{"compound": "AlCl3/Pt(111), clean surface", "system": "molecular adsorbate, areal density 0.94 nm⁻²", "method": "vdW-DF2", "closest bonding distance of adsorbate Al to surface Pt [Å]": 2.46}